First-principles data

| crystal | case | method | remark | interlayer shear phonon frequency with the layers treated as rigid [1/cm] |
|---|---|---|---|---|
| parallel bilayer of CdI2-type ZnBr2 on HfSe2, strained to a common lattice, AbC BcA stacked | registry given bottom first, anions in caps, strained to a shared lattice constant a | r2SCAN+rVV10 | not checked against measurements; rough, as the fitted sliding curve is poor | 11.5 |